At the rev-vdW-DF2 level, the band of the Si-Si stretch of Si bonded to C, two O and Si (mixed with the motion of the slab's own bonds; one mode per cell) at the reacting site after the step Si-H* + Si(nPr)(OMe)3 → Si-Si(nPr)(OMe)2* + MeOH on (2×1)-reconstructed Si(100) surface with each dimer atom capped by a single H (simulation cell of 1.2 nm²) (remark: not checked against measurements; the product may have lower forms) shows an IIR per cell (E ⊥ surface) of 9.0 km/mol.
According to rev-vdW-DF2, the band of the O-H stretch of hydrogen-bonded OH bonded to Si (the higher in wavenumber of 2 such; one mode per cell) at the reacting site after the step O-SiH2I* + H2O → O-SiH2(OH)* + HI (earlier: SiH2I2 binds at O-H and loses I as HI) on (101)-oriented alpha-cristobalite SiO2 with 4.9 Q3 Si-OH surface sites per nm² (simulation cell of 1.6 nm²) (remark: not checked against measurements; the product may have lower forms) has an IIR per cell (E ⊥ surface) of 100 km/mol.
At the rev-vdW-DF2 level, the band of the rock of CH3 bonded to Si (the 2nd highest in wavenumber of 3 such; one mode per cell) at the reacting site after the step N-H* + SiMe3Cl → N-SiMe2Cl* + CH4 on β-Si3N4(0001) with 6.0 NH2 and 6.0 NH per nm² (1.5 nm² cell) (remark: not checked against measurements; the product may have lower forms) shows an IIR per cell (E ⊥ surface) of 2.0 km/mol.
According to rev-vdW-DF2, the band of the O-H stretch of OH bonded to Hf (one mode per cell) at the reacting site before the step O-H* + SiMe2(NMe2)2 → O-SiMe2(NMe2)* + HNMe2 on hydroxylated monoclinic HfO2(-111), with 2.3 terminal OH and 2.3 bridging OH per nm² (1.3 nm² cell) (remark: not checked against measurements) has an IIR per cell (E ⊥ surface) of 12 km/mol.
At the DFT-PBEsol level, the band of the C-H stretch of CH bonded to two C and Hf (the lower in wavenumber of 2 such; one mode per cell) at the reacting site after the step O-H* + Hf(MeCp)2Me(OMe) → O-Hf(MeCp)2(OMe)* + CH4 on (0001)-oriented α-Al2O3 with a hydroxylated surface (15.3 bridging OH sites/nm²) (simulation cell of 1.4 nm²) (remark: not checked against measurements; the product may have lower forms; rough, from few k-points) shows an IR band intensity per simulation cell (sum over both field directions parallel to the surface) of 8.5 km/mol.
At the r²SCAN+rVV10 level, the band of the Ge-Si stretch of SiH bonded to two Cl and Ge (one mode per cell) at the reacting site after the step SiH2Cl2(g) → SiHCl2* + H* (at two bonded surface atoms (bare Ge and bare Ge)) on otherwise H-covered Ge(110) (1.4 nm² cell) (remark: not checked against measurements; this method's intensities are noisy on Si and Ge, and weak ones by twofold or more; the product may have lower forms) shows an IIR per cell (E ⊥ surface) of 0.1 km/mol.